First-principles data

1. baddeleyite-type HfO2, W substitutional on Hf next to a Lu substitutional on Hf, charge -1, spin 1, about C1 symmetry, nucleus: W with 7 O at 1.99 to 2.19 Å, part of the defect and with the most spin: PBEsol on HSE06 geometries (remark: transition-metal guests' couplings missed their lab check; much of the isotropic part may be the PAW potential's error; the PAW potential made test molecules' isotropic parts too large; the orbital term is left out, and may be large; the isotropic part lacks core polarization) isotropic ¹⁸³W hyperfine coupling a -109 MHz